Calculated properties

crystal, symmetry, case, theory, remark, result
rhombohedral IrBO3, R-3c, -, DFT-HSE06, -, computed band gap 3.61 eV
tetragonal FeCo3Ni4, I4/mmm, -, "r²SCAN, from the Fermi surface", -, mean plasma frequency 6.84 eV
orthorhombic NbGaSi, Cmcm, -, rev-vdW-DF2, -, magnetic moment 0.00 μB/atom
SrLa2Al2O7, I4mm, -, DFT-HSE06, -, volume 11.8 Å³/atom
Sr2Pb, Fm-3m, -, DFT-r2SCAN, -, magnetic moment 0.00 μB/atom
monoclinic Si11As4, C2/m, -, "HSE06, with r²SCAN's spin-orbit correction", -, computed band gap in the photodiode 0.92 eV
triclinic Ca3Ag4I10, P-1, -, DFT-r2SCAN, -, volume 39.6 Å³/atom
monoclinic NiPS3, C2/m, -, r²SCAN+rVV10, -, magnetic moment 0.00 μB/atom
hexagonal W7MoSe16, P-6m2, -, r²SCAN+rVV10, -, shear modulus 38 GPa; Young's modulus 91 GPa
rhombohedral TlBiO3, R3c, temperature: 300, Boltzmann equation in the hybrid HSE06, -, "mean lattice thermal conductivity at 300 K by the Boltzmann equation in HSE06 2.32 W/(m K); lattice thermal conductivity in its worst direction at 300 K by the Boltzmann equation in HSE06 2.16 W/(m K); ratio of the best direction's lattice thermal conductivity to the worst's at 300 K by the Boltzmann equation in HSE06 1.12; mean width of the phonons, as a share of their frequency, at 300 K by the Boltzmann equation in HSE06 5.18 %; share of the lattice thermal conductivity that is tunnelling between modes at 300 K by the Boltzmann equation in HSE06 18.16 %"
BeTiBO4, Pnma, -, DFT-r2SCAN, the magnetic order is undecided, largest atomic moment 0.70 μB; magnetisation 0.20 T; lead of parallel spins over the best other order 1 meV per magnetic atom
monoclinic InGa4N5, P2_1, -, DFT-r2SCAN, -, lattice thermal conductivity in its best direction at 300 K by the Boltzmann equation in r2SCAN 81.98 W/(m K)
orthorhombic Zn2AlAsSe2, Cmc2_1, carriers: electrons, "PBEsol, with the gap widened to HSE06's", -, electronic permittivity with the gap widened to HSE06's 6.6; static permittivity with the gap widened to HSE06's 9.4
Pb3BiAuS5, Cm, -, rev-vdW-DF2, -, density 7.42 g/cm³; energy above competing phases 41 meV/atom
cubic NbOsSb, F-43m, -, DFT-r2SCAN, -, density 11.28 g/cm³; energy above competing phases -140 meV/atom; cohesive energy 6.09 eV/atom
rhombohedral Ca3Mg2O2N2, R-3m, -, DFT-HSE06, -, volume 13.4 Å³/atom